Computed values

Calculations on monoclinic MgO2Sn (#11) (uniaxially strained by -1% along [010]) with MACE-MPA-0 (machine-learned potential) yield an energy relative to the unstrained cell of 0.246 meV/atom and a uniaxial stress, positive in tension of -0.481 GPa.
With DFT-PBE, we obtain for monoclinic HfO2 a mean electron effective mass of 1.46 electron masses.
With SCAN, we obtain for trigonal MoW2 (#164) (under biaxial strain of +3% in the (0001) plane) a density of states within about 0.2 eV of the Fermi level of 0.459 states/eV per atom and a mean Fermi velocity of 7.995 10⁵ m/s.
With DFT-PBE, we obtain for C15 Al2Y (under biaxial strain of -1% in the (001) plane) a density of states within about 0.2 eV of the Fermi level of 0.590 states/eV per atom, an energy relative to the unstrained cell of 2.574 meV/atom and a mean in-plane stress, positive in tension of -2.021 GPa.
Calculations on orthorhombic CdIn8Pd (#21) with DFT-PBEsol yield a density of 7.700 g/cm³, a mean distance to the nearest neighbour of 2.771 Å, a lattice constant a of 6.749 Å, a lattice constant b of 11.25 Å, a lattice constant c of 6.462 Å and a mean distance from the Pd site to its 8 nearest neighbours of 2.755 Å.
With GFN1-xTB (tight binding), we obtain for rock-salt VC (Fm-3m) (at 15 GPa) (remark: without LO-TO splitting) a highest zone-center phonon frequency of 494 cm⁻¹.
With DFT-PBE, we obtain for ferroelectric NNaO2 (uniaxially strained by -0.8% along [010]) (remark: doubtful) a hole mass (harmonic mean over directions) of 4.934 m_e.
Calculations on PbCdSeTe (R3m) with DFT (LDA) yield an elastic constant C44 of 30.27 GPa, a Poisson's ratio (Hill average) of 0.318, a longitudinal speed of sound in a polycrystal of 3.364 km/s, a transverse speed of sound in a polycrystal of 1.737 km/s and an elastic Debye temperature of 193.5 K.
With DFT-PBEsol, we obtain for orthorhombic Al3NbNiRu4Ti (#38) a density of 8.314 g/cm³, a mean distance to the nearest neighbour of 2.550 Å, a lattice constant a of 3.082 Å, a lattice constant b of 4.240 Å, a lattice constant c of 20.93 Å and a mean distance from the Ni site to its 14 nearest neighbours of 2.779 Å.
Calculations on monoclinic Al2Ga2N5Sc (#12) with PET-OMat-S (machine-learned potential) yield a lowest optical phonon at the zone centre (negative if imaginary) of 150.6 cm⁻¹.
With DFT-PBEsol, we obtain for Ta2W2Se5Te3 (P3m1) (-1.5% biaxial strain in the (0001) plane) (remark: doubtful: the average over energy may be far from the value at the Fermi level itself, and can even change the other way) a density of states within about 0.4 eV of the Fermi level of 0.441 states/eV per atom.
Experiment gives O3W (P21/c) a formation enthalpy of -201.45 kcal/mol (298 K, yellow form). Calculations on hexagonal O3W (#191) with revPBE (remark: doubtful: it includes the strain energy of another functional's geometry) yield a formation energy of -2.02 eV per atom.
With revTPSS, we obtain for trigonal MgPbSeTe (#156) (at 4.5 GPa) a computed band gap of 0.68 eV.
Calculations on Ba2ZrTiO6 (Fm-3m) with SCAN (remark: doubtful) yield a hole mass (harmonic mean over directions) of 1.239 m_e.
With rSCAN, we obtain for wurtzite MgTe a hole mass (harmonic mean over directions) of 0.504 m_e.
With DFT-PBEsol, we obtain for orthorhombic Al4Co2MnNi (#47) (P4/mmm ordering) a net magnetic moment of 0.13 μB per atom.